First-principles data

Crystal	Space group	Case	Theory	Remark	WF [eV]
orthorhombic IrRh3	Pmmm	(110) slab, 6.6 Å film	SOGGA	-	5.20
Ba2Au6AgZn	C2/m	(010) surface, 10.3 Å film	HSE06 hybrid DFT	-	3.94
Ti4AlSiC2	P-6m2	(11-20) surface, 4.5 Å film	HSE12	-	3.57
Ti3InAl2	P4/mmm	(110) surface, 8.1 Å film	DFT-LDA	-	4.27
orthorhombic TiMoSi	Pnma	(001) slab, 8.0 Å film	vdW-DF2	-	4.31
SnSe	-	Ag substituting for Sn in a sheet, 1 in 18	r2SCAN meta-GGA	-	4.57
monoclinic Mo3VSe7Te	Cm	2D sheet, 2 layers	r²SCAN+D3(BJ)-ATM	doubtful	5.63
CuIn	-	(10-10)-cut slab, about 11 Å thick	MS0	-	4.38
tetragonal V2Co2Au	P4/mbm	(100) slab, 10.2 Å film	DFT (PBEsol)	doubtful: the cells may be in different spin or electronic states, so their differences needn't come from the stated change	4.29
rhombohedral Ti2NAs	R3m	(11-20) slab, 6.3 Å film	r²SCAN+D3(BJ)	-	4.16
tetragonal MgZr2Ti	P4/mmm	(110) slab, 8.5 Å film	HSE06 hybrid DFT	-	3.73
SrMgAg	-	(100)-cut slab, about 9 Å thick (on the ordered crystal's own axes), with Hg for the outermost Ag	DFT (PBEsol)	-	3.09
TiNiGe	-	(110)-cut slab, about 8 Å thick (on the ordered crystal's own axes), with Sn for the outermost Ge	rMS-RPBEl	-	4.39
orthorhombic ScTiN	Pnma	(100) slab, 10.6 Å film	MS-PBEl	doubtful: the cells may differ in a second way, such as a distortion that only some of them made, so their differences needn't come from the stated change	3.21
W4Mo3	C2/m	(001) surface, 5.2 Å film	BEEF-vdW	-	4.22
cubic RuAl12	Im-3	(001) slab, 11.2 Å film	r²SCAN+rVV10	-	4.10